* monoclinic Zr4CO (No. 10): r2SCAN meta-GGA magnetisation 0.087 T, spin polarisation at Fermi level -12 %
* tetragonal IrAgZn2 (No. 123): r2SCAN meta-GGA wavelength (dip in reflectance) 390 nm, reflectance (dip in reflectance) 35 %
* orthorhombic Sr2AlTiS5 (No. 36): r2SCAN meta-GGA quadrupole coupling size (Ti) 35.9 MHz, highest NQR line (Ti) 7.67 MHz
* hexagonal Sc6Sb2P (No. 189): r2SCAN meta-GGA resistivity times mean free path along worst axis 56.1 ×10⁻¹⁶ Ω m², spin polarisation of current 42 %
* triclinic C18H15N5O (No. 2): HSE06 hybrid DFT theoretical band gap 3.35 eV
* tetragonal Sr2CaGe2 (No. 127): r2SCAN meta-GGA log moment slope with log volume 0.16, hydrostatic bulk modulus 37.4 GPa
* tetragonal Cs4NpF10 (No. 87): r2SCAN meta-GGA energy above hull 0.0 meV/atom, cohesive energy 4.18 eV/atom, density 4.51 g/cm³, formation energy with spin-orbit coupling -3.140 eV/atom
* Sr2PdPt3Sb4 (P-4m2): r2SCAN meta-GGA quadrupole coupling size (Pd) 2.32 MHz, highest NQR line (Pd) 0.697 MHz
* tetragonal Eu2MnSi2O7 (No. 113), 151Eu Mössbauer spectrum: r2SCAN meta-GGA isomer shift against EuF3 (Eu) -14.3 mm/s, quadrupole coupling (Eu) -16.15 mm/s, field gradient Vzz (Eu) -12.9 ×10²¹ V/m², field gradient's asymmetry (Eu) 0.34
* α-manganese arsenide: r²SCAN with spin–orbit coupling magnetic anisotropy constant -0.46 MJ/m³, magnetic anisotropy energy -0.099 meV per magnetic atom, spin magnetisation 1.23 T [measured: magnetic anisotropy constant -0.575 MJ/m³ (single crystal, uniaxial K1, hard axis parallel to c, torque and magnetization measurements), saturation magnetisation 1.1 T (0 K, approximate)]
* TlSe-type thallium monosulfide: r²SCAN+rVV10 mean Bader basin volume (Tl) 24.3 Å³, mean Bader basin volume (S) 27.3 Å³
* orthorhombic Sc5Rh2Ga5 (No. 71): r2SCAN meta-GGA plasma frequency 2.27 eV, rms Fermi velocity 2.11 ×10⁵ m/s, resistivity times mean free path 23.3 ×10⁻¹⁶ Ω m², lowest plasma frequency 1.85 eV, highest plasma frequency 2.73 eV, resistivity times mean free path along best axis 16.2 ×10⁻¹⁶ Ω m²
* orthorhombic Rb2SeOF4 (No. 63): r2SCAN meta-GGA distance to the next valence band 0.00 eV
* orthorhombic Hf5Rh6In (No. 71): r2SCAN meta-GGA states at the Fermi level 0.59 per eV per atom
* Ni5PdBr12 (C2/m): r²SCAN+U+rVV10 energy above hull 12 meV/atom, density 5.23 g/cm³
* orthorhombic Sr4Pd3Ge (No. 25): r2SCAN meta-GGA volume 28.4 Å³/atom